Calculated properties

crystal & space group & method & result \\
\hline
Rb$_{5}$Hg$_{2}$F$_{12}$ & C2/m & r2SCAN & plasma energy 0.79 eV; Fermi velocity v$_{F}$ (rms) 1.56 ×10⁵ m/s; product of resistivity and mean free path 134 ×10⁻¹⁶ Ω m²; minimum plasma frequency 0.19 eV; ħω_p (max) 1.27 eV; resistivity scaling figure of merit ρλ for the best axis 54.5 ×10⁻¹⁶ Ω m² \\
C40H24S2 & P-1 & r²SCAN+rVV10 & bulk modulus K 12 GPa \\
KNaWS4 & P21/m & r²SCAN+rVV10 & enthalpy of formation -1.1 eV per atom \\
NiRhCu$_{2}$ & P4mm & r2SCAN & net magnetization 0.4 μB per atom \\
C7H5O2Cl & P-1 & r²SCAN+rVV10 & effective mass of holes at 3° to the a-axis 2.4 mₑ; hole effective mass at 5° from the normal to the ac plane 9.2 mₑ; effective mass of holes at 8° to the ab-plane normal 31 mₑ \\
HfNbRu$_{2}$ & Fm-3m & r2SCAN & volume-normalized absorption cross section of a small nanosphere in water (400–700 nm) 8.2 μm²/μm³; volume-normalized absorption cross section of a small nanosphere in water (700–1350 nm) 5.8 μm²/μm³ \\
MnZrSnSe$_{3}$ & Cmcm & r²SCAN+rVV10 & atomic volume 23 Å³/atom \\
Pd3Se4 & R-3m & r²SCAN+rVV10 & ε$_{1}$ at 633 nm -17; imaginary part of the relative permittivity at 633 nm 21 \\